Computed values

crystal & space group & system & method & result \\
\hline
CuAuTe & Cmcm & (010) surface, 8.9 Å film & LDA & density of states within about 0.2 eV of the Fermi energy 0.279 states/eV per atom \\
Mo1 S2 Se2 W1 & No. 156 & - & PBE+D3(BJ) & mean atomic volume 18.5 Å^3/atom \\